Calculated properties

When tetragonal ZnNi5S (space group P4/mmm, No. 123) is calculated with DFT-r2SCAN, the calculated E_gap is 0.00 eV.